DFT results

* InAl2P3 [C2/m], at 0.5 GPa: TM (remark: doubtful) orientationally averaged effective hole mass (harmonic average) 0.368 m0
* ordered In₀.₄Al₀.₆P₀.₈Sb₀.₂ [Imm2, no. 44]: MS2 (remark: doubtful) electron band mass 0.35 m0
* Al₂GaB₂As₅ [R3m, no. 160]: MGGAC calculated min. direct gap 1.032 eV
* GaAlBP3 [Imm2], on the lattice of InAlBP3: DFT (PBEsol) electron band mass 0.36 m0
* C₅H₅FBrN [P2₁/m, no. 11], external pressure of 6 GPa: r2SCAN+D4 atomic volume 9.3 Å^3/atom
* Sc₂BeSiN₄ [I4̄2m, no. 121]: hybrid DFT (HSE06) calculated energy gap 2.88 eV
* ordered Mn₃Si₀.₅Ge₀.₅C [I4̄2m, no. 121], (001)-plane biaxial strain: +2%: DFT (r2SCAN) atomic volume 11.8 Å^3/atom
* GaNi₃Pt₄ [I4/mmm, no. 139]: MACE-MPA-0 (machine-learned potential) atomic volume 13.7 Å^3/atom
* C₂H₉N₄Se₄P [Cc, no. 9]: PBEsol+D3 calculated min. direct gap 2.296 eV
* InPd₆V [P4/mmm, no. 123]: r2SCAN+D3(BJ) atomic volume 15.0 Å^3/atom
* ordered TiSe₀.₇₅S₀.₂₅ [C2, no. 5]: PET-OMat-S (machine-learned potential) Hill-averaged shear modulus GH 76.40 GPa, aggregate Young's modulus Y (VRH) 186.5 GPa, Poisson's ratio νH in the Hill approximation 0.220, longitudinal wave speed cL in a polycrystal 6.099 km/s, S-wave velocity of the polycrystalline material 3.653 km/s, Debye temperature (elastic) 470.8 K
* Ag3NbS3Se [R3m]: DFT (PBEsol) electron band mass 1.29 m0
* GaAlSSe₂ [P1, no. 1]: DFT (r2SCAN) orientationally averaged effective hole mass (harmonic average) 0.493 m0, energy relative to the ordered Pmm2 structure 1.218 meV atom⁻¹
* BeNaSb [P4/nmm, no. 129]: DFT (PBEsol) (remark: doubtful) static k value 15.6
* Ge₃Si₄C₃ [Cm, no. 8], +1.5% biaxial strain parallel to (100), zero out-of-plane strain: hybrid DFT (HSE06) calculated energy gap 0.00 eV
* V₆GeGa [Pm3̄, no. 200], external pressure of 6 GPa: DFT (PBEsol) atomic volume 12.8 Å^3/atom